{"compound": "gas-phase reaction Pb(OMe)2 → PbH(OMe) + HCHO", "method": "ωB97M-V in PySCF", "remark": "not checked against measurements; the saddle lies below the separated products", "one-step activation enthalpy at 298 K [kJ/mol]": 121.7}
{"compound": "monoclinic hafnia", "system": "P-on-O substitution, charge 0, spin 1/2, on the O site with 3 Hf at a mean 2.08 Å, about C1 symmetry, nucleus: Hf with 6 O at 2.03 to 2.24 Å and 1 P at 2.75 Å, 2.75 Å from the atom with the most spin", "method": "DD-PBE0 on HSE06 geometries", "remark": "this charge is never the stable one; the isotropic part lacks core polarization", "Hf-177 isotropic HFCC [MHz]": 23.1, "¹⁷⁷Hf anisotropic hyperfine parameter b (A∥ = a + 2b) [MHz]": 3.02}
{"compound": "amorphous mixed oxide of indium, gallium and zinc in the atomic proportions 4:1:1", "system": "O atom (bonded to 2 In and 1 Ga; 2.87 Å from the defect) at interstitial H (charge -1; as a hydroxyl; nearest metals In at 2.6 Å, In at 2.6 Å, Zn at 2.7 Å, In at 2.8 Å and In at 2.8 Å)", "method": "HSE06 on r2SCAN geometries", "remark": "such values missed their lab check; a learned potential made the glass; metals trap two of the electrons, and in HSE06 such forms are almost never as stable as charge +1", "¹⁷O C_Q [MHz]": 5.33}
{"compound": "aqueous cleavage of the Si-O bond of Si(CH3)3-OSi(OH)3 (a cluster model of a silylated oxide or low-k film) by acetic acid", "system": "3 additional explicit water molecules, 1 M etchant, associative mechanism", "method": "ωB97M-V/C-PCM//B3LYP-D4", "remark": "this method missed its lab check", "ΔG‡ at 25 °C (maximum rise in G from the reactants or any prior minimum) [kJ/mol]": 140.2, "log₁₀(k_TST/s⁻¹) per bond (25 °C, [etchant] = 1 M)": -11.8}
{"compound": "amorphous Al2O3 on amorphous InGaZnO4", "system": "added C atom (bonded to 1 H at 1.09 Å and 3 O at 1.39 to 1.42 Å; 0.6 Å into the amorphous InGaZnO4 from the interface) at C on O's site with added H (charge +4; spin moment 1 μB; 0.4 Å into the amorphous InGaZnO4 from the interface) in a stack", "method": "HSE06 hybrid DFT", "remark": "one small model of the interface; includes a wider rearrangement of the stack; atoms move off their sites; a lower structure may be missing", "IAO partial charge on C in the ground state [e]": 0.48}
{"compound": "zinc oxide", "system": "As-on-Zn substitution, direction-averaged, defect charge +3, carrier-phonon scattering not included", "method": "r2SCAN + T-matrix and Boltzmann transport", "remark": "this method missed its lab check on dopants that give free carriers; the defect's scattering is probably a little low", "κ_lat(300 K) at a defect concentration of 1×10¹⁷ cm⁻³ [W/m·K]": 48.0, "κph (T = 300 K, n_def = 1 × 10¹⁸ cm⁻³) [W/m·K]": 47.4, "kL (300 K, defect conc. 1e19 cm⁻³) [W/m·K]": 42.4, "kph (300 K, defect conc. 1e20 cm⁻³) [W/m·K]": 26.1, "phonon heat conductivity for 1 × 10²¹ defects per cubic centimeter at room temperature [W/m·K]": 10.4}
{"compound": "gaseous RhCl", "system": "name: rhodium monochloride", "method": "ωB97M-V//ωB97X-D3(BJ)", "remark": "spin-contaminated", "negative-ion energy change on relaxing from the neutral's geometry [eV]": -0.01}
{"compound": "clean (0001) surface of ruthenium", "system": "N atom (in C5H16NSi2; bonded to H and 2 Si, and to Ru of the surface) of reacted SiMe3(NHSiMe3) (split into C5H16NSi2 (on Ru) and CH3 (on Ru)), adsorbed at a surface density of 0.99 × 10¹⁴ per cm²", "method": "RPBE ΔSCF on r2SCAN+rVV10 geometries", "remark": "its lab check passed, but had no case like this; other products may be lower", "N 1s core-level binding energy relative to EF (calibrated against one experimental peak) [eV]": 397.96}